HSE06+D3 gives CCl3F3Si (space group C2/m) a computed bandgap energy of 7.87 eV.